HSE06 + one-dimensional multiphonon theory gives a nearest-neighbor Sn(Si)–Cᵢ pair in diamond cubic Si (Fd-3m) (spin state with total moment 1 μB for defect charge +1 and 0 μB for defect charge 0) (remark: other routes probably dominate; such values missed their lab check badly, and real capture can be far faster) a σ_p(T = 300 K) for direct multiphonon capture of a hole at a defect of charge 0 of 6.9e-16 cm², a σ_p(T = 150 K) for direct multiphonon capture of a hole at a defect of charge 0 of 3.2e-16 cm², a σ_p(T = 450 K) for direct multiphonon capture of a hole at a defect of charge 0 of 1.2e-15 cm², a nonradiative hole capture coefficient at 300 K, direct multiphonon emission, for a centre initially in charge state 0 of 1.1e-08 cm³/s and an E_a of the hole-capture cross-section σ_p(T) around 300 K (initial charge state q = 0) of 0.04 eV. HSE06 + one-dimensional multiphonon theory predicts that substitutional vanadium on the Y site in cubic Y₂O₃ (Y sublattice position coordinated by 6 O atoms, mean separation 2.28 Å, total spin magnetization 0 μB (charge state +2), 1 μB (charge state +1)) (remark: from an extrapolated curve; other routes probably dominate; such values missed their lab check badly, and real capture can be far faster) has a direct multiphonon electron capture cross-section at 300 K, charge state +2 of 9.4e-23 cm², a direct multiphonon electron capture cross-section at 150 K, charge state +2 of 3.2e-24 cm², a direct multiphonon electron capture cross-section at 450 K, charge state +2 of 2.7e-21 cm², a nonradiative electron capture coefficient at 300 K, direct multiphonon emission, for a center initially in charge state +2 of 1.5e-15 cm³/s and an activation energy of the electron capture cross-section near 300 K, charge state +2 of 0.19 eV. HSE06 + one-dimensional multiphonon theory gives Hᵢ in BN (F-43m) (spin state with total moment 0 μB for defect charge +1 and 1 μB for defect charge 0) (remark: from an extrapolated curve; such values missed their lab check badly, and real capture can be far faster) a direct multiphonon electron capture cross-section at 300 K, charge state +1 of 1.7e-14 cm², a direct multiphonon electron capture cross-section at 150 K, charge state +1 of 3.2e-14 cm², a direct multiphonon electron capture cross-section at 450 K, charge state +1 of 1.4e-14 cm², a nonradiative electron capture coefficient at 300 K, direct multiphonon emission, for a center initially in charge state +1 of 3.2e-07 cm³/s and an activation energy of the electron capture cross-section near 300 K, charge state +1 of -0.02 eV. r2SCAN + one-dimensional multiphonon theory with HSE06 coupling gives Os(Ti) in tetragonal SrTiO₃ (spin state with total moment 3 μB for defect charge +1 and 2 μB for defect charge 0) (remark: depends on the cell's size; may include a distortion of the host itself; other routes probably dominate; such values missed their lab check badly, and real capture can be far faster) a σ_p(T = 300 K) for direct multiphonon capture of a hole at a defect of charge 0 of 1.2e-20 cm². HSE06 + one-dimensional multiphonon theory gives V(O) in cubic Sc₂O₃ (spin state with total moment 0 μB for defect charge 0 and 1 μB for defect charge -1) (remark: such values missed their lab check badly, and real capture can be far faster) a direct multiphonon electron capture cross-section at 300 K, charge state 0 of 2.8e-15 cm², a direct multiphonon electron capture cross-section at 150 K, charge state 0 of 2.7e-15 cm², a direct multiphonon electron capture cross-section at 450 K, charge state 0 of 3.3e-15 cm², a nonradiative electron capture coefficient at 300 K, direct multiphonon emission, for a center initially in charge state 0 of 3.2e-08 cm³/s and an activation energy of the electron capture cross-section near 300 K, charge state 0 of 0.01 eV. r2SCAN + one-dimensional multiphonon theory with HSE06 coupling gives Oᵢ in monoclinic ZrO₂ (spin state with total moment 1 μB for defect charge -1 and 0 μB for defect charge -2) (remark: one charge is never the lowest (negative U); the host also self-traps holes; from an extrapolated curve; near or past the s-wave limit, so it only shows fast capture; such values missed their lab check badly, and real capture can be far faster) a σ_p(T = 300 K) for direct multiphonon capture of a hole at a defect of charge -2 of 5.9e-14 cm². HSE06 + one-dimensional multiphonon theory gives Mg on In's site next to a vacancy of O in bixbyite In2O3 (Ia-3) (on the In site with 6 O neighbours at a mean 2.19 Å, net spin 1 μB at charge +2 and 0 μB at charge +1, in a metastable form at charge +1) (remark: other routes probably dominate; such values missed their lab check badly, and real capture can be far faster) a direct multiphonon electron capture cross-section at 300 K, charge state +2 of 3.2e-16 cm², a direct multiphonon electron capture cross-section at 150 K, charge state +2 of 1.1e-16 cm², a direct multiphonon electron capture cross-section at 450 K, charge state +2 of 6.2e-16 cm², a nonradiative electron capture coefficient at 300 K, direct multiphonon emission, for a center initially in charge state +2 of 7.9e-09 cm³/s and an activation energy of the electron capture cross-section near 300 K, charge state +2 of 0.05 eV. r2SCAN + one-dimensional multiphonon theory with HSE06 coupling gives Mn(Al) in wurtzite AlN (spin state with total moment 3 μB for defect charge +1 and 4 μB for defect charge 0) (remark: from an extrapolated curve; other routes probably dominate; such values missed their lab check badly, and real capture can be far faster) a σ_p(T = 300 K) for direct multiphonon capture of a hole at a defect of charge 0 of 8.9e-19 cm². HISS + one-dimensional multiphonon theory with HSE06 coupling gives Li on Al's site in alpha-Al2O3 (R-3c) (net spin 2 μB at charge +2 and 1 μB at charge +1) (remark: such values missed their lab check badly, and real capture can be far faster) a σ_p(T = 300 K) for direct multiphonon capture of a hole at a defect of charge +1 of 2.2e-19 cm². HISS + one-dimensional multiphonon theory with HSE06 coupling gives Hf on Si's site next to interstitial F in α-quartz SiO2 (P3221) (net spin 1 μB at charge 0 and 0 μB at charge -1, in a metastable form at charge 0) (remark: from an extrapolated curve; near or past the s-wave limit, so it only shows fast capture; such values missed their lab check badly, and real capture can be far faster) a σ_p(T = 300 K) for direct multiphonon capture of a hole at a defect of charge -1 of 4.9e-13 cm². HISS + one-dimensional multiphonon theory with HSE06 coupling predicts that a nearest-neighbor Si(C)–Oᵢ pair in 4H-SiC (quasi-cubic C site, spin moment 1 μB in charge state +1 and 0 μB in charge state 0) (remark: one charge is never the lowest (negative U); other routes probably dominate; such values missed their lab check badly, and real capture can be far faster) has a direct multiphonon electron capture cross-section at 300 K, charge state +1 of 1.6e-19 cm². DD-r2SCAN + one-dimensional multiphonon theory with HSE06 coupling gives a nearest-neighbor As(Ge)–V(Ge) pair in α-Ge (spin state with total moment 1 μB for defect charge -2 and 0 μB for defect charge -3) (remark: less sure for a partly filled level; depends on the cell's size; other routes probably dominate; such values missed their lab check badly, and real capture can be far faster) a direct multiphonon electron capture cross-section at 300 K, charge state -2 of 3.8e-17 cm². DD-r2SCAN + one-dimensional multiphonon theory with HSE06 coupling predicts that Hg(Mg) in MgO (Fm-3m) (spin state with total moment 1 μB for defect charge -1 and 0 μB for defect charge -2) (remark: such values missed their lab check badly, and real capture can be far faster) has a direct multiphonon electron capture cross-section at 300 K, charge state -1 of 1.2e-15 cm². HISS + one-dimensional multiphonon theory with HSE06 coupling predicts that vanadium (V, which isn't a vacancy) on Ti's site in rutile TiO2 (P42/mnm) (net spin 0 μB at charge +1 and 1 μB at charge 0) (remark: depends on the cell's size; from an extrapolated curve; other routes probably dominate; such values missed their lab check badly, and real capture can be far faster) has a direct multiphonon electron capture cross-section at 300 K, charge state +1 of 4.2e-18 cm². HISS + one-dimensional multiphonon theory with HSE06 coupling predicts that Ge(Cd) in sphalerite-type CdTe (spin state with total moment 1 μB for defect charge +1 and 0 μB for defect charge 0) (remark: from an extrapolated curve; other routes probably dominate; such values missed their lab check badly, and real capture can be far faster) has a direct multiphonon electron capture cross-section at 300 K, charge state +1 of 2e-17 cm². DD-r2SCAN + one-dimensional multiphonon theory with HSE06 coupling predicts that Hᵢ in CaF₂ (Fm-3m) (spin state with total moment 1 μB for defect charge 0 and 0 μB for defect charge -1) (remark: one charge is never the lowest (negative U); such values missed their lab check badly, and real capture can be far faster) has a direct multiphonon electron capture cross-section at 300 K, charge state 0 of 6.9e-22 cm². HSE06 + one-dimensional multiphonon theory predicts that interstitial Ta in wurtzite GaN (P63mc) (net spin 1 μB at charge +2 and 0 μB at charge +1, in a metastable form at charge +2) (remark: the same atoms are lower as another defect; such values missed their lab check badly, and real capture can be far faster) has a direct multiphonon electron capture cross-section at 300 K, charge state +2 of 1.2e-14 cm², a direct multiphonon electron capture cross-section at 150 K, charge state +2 of 1.3e-14 cm², a direct multiphonon electron capture cross-section at 450 K, charge state +2 of 1.3e-14 cm², a nonradiative electron capture coefficient at 300 K, direct multiphonon emission, for a center initially in charge state +2 of 3.1e-07 cm³/s and an activation energy of the electron capture cross-section near 300 K, charge state +2 of 0.00 eV. r2SCAN + one-dimensional multiphonon theory with HSE06 coupling gives Pd on Ga's site in zinc-blende GaAs (F-43m) (net spin 2 μB at charge +1 and 3 μB at charge 0) (remark: the spin is unsure; from an extrapolated curve; such values missed their lab check badly, and real capture can be far faster) a σ_p(T = 300 K) for direct multiphonon capture of a hole at a defect of charge 0 of 3.7e-14 cm². DD-r2SCAN + one-dimensional multiphonon theory with HSE06 coupling predicts that V(O) in α-SnO (P4/nmm) (spin state with total moment 0 μB for defect charge +2 and 1 μB for defect charge +1) (remark: one charge is never the lowest (negative U); such values missed their lab check badly, and real capture can be far faster) has a σ_p(T = 300 K) for direct multiphonon capture of a hole at a defect of charge +1 of 2.3e-16 cm². HISS + one-dimensional multiphonon theory with HSE06 coupling gives Hᵢ in sphalerite ZnTe (spin state with total moment 1 μB for defect charge 0 and 0 μB for defect charge -1) (remark: one charge is never the lowest (negative U); one vibration describes it poorly; from an extrapolated curve; other routes probably dominate; such values missed their lab check badly, and real capture can be far faster) a σ_p(T = 300 K) for direct multiphonon capture of a hole at a defect of charge -1 of 1.5e-15 cm². HISS + one-dimensional multiphonon theory with HSE06 coupling predicts that a nearest-neighbor N(O)–V(Zn) pair in InGaZnO₄ (P2/m) (cation-ordered structure, O site coordinated by 2 Ga + 2 Zn (mean distance 1.99 Å), total magnetic moment 2 μB for q = +1 and 1 μB for q = 0) (remark: one charge is never the lowest (negative U); such values missed their lab check badly, and real capture can be far faster) has a σ_p(T = 300 K) for direct multiphonon capture of a hole at a defect of charge 0 of 8.4e-21 cm². HSE06 + one-dimensional multiphonon theory gives Sb on Hf's site in HfZrO4 (Pc) (net spin 1 μB at charge -2 and 0 μB at charge -3, in a metastable form at charge -3) (remark: one charge is never the lowest (negative U); the same atoms are lower as another defect; such values missed their lab check badly, and real capture can be far faster) a direct multiphonon electron capture cross-section at 300 K, charge state -2 of 3.7e-20 cm², a direct multiphonon electron capture cross-section at 150 K, charge state -2 of 1.2e-22 cm², a direct multiphonon electron capture cross-section at 450 K, charge state -2 of 4e-19 cm², a nonradiative electron capture coefficient at 300 K, direct multiphonon emission, for a center initially in charge state -2 of 3.2e-13 cm³/s and an activation energy of the electron capture cross-section near 300 K, charge state -2 of 0.17 eV. r2SCAN + one-dimensional multiphonon theory with HSE06 coupling gives Ti on Hf's site in HfSiO4 (I41/amd) (net spin 1 μB at charge -1 and 2 μB at charge -2) (remark: from an extrapolated curve; the repulsion is overstated; such values missed their lab check badly, and real capture can be far faster) a direct multiphonon electron capture cross-section at 300 K, charge state -1 of 1.7e-20 cm². DD-r2SCAN + one-dimensional multiphonon theory with HSE06 coupling gives a nearest-neighbor Ba(Hf)–Ta(Hf) pair in monoclinic HfO₂ (spin state with total moment 1 μB for defect charge +2 and 0 μB for defect charge +1) (remark: the host also self-traps holes; from an extrapolated curve; such values missed their lab check badly, and real capture can be far faster) a σ_p(T = 300 K) for direct multiphonon capture of a hole at a defect of charge +1 of 1.6e-16 cm².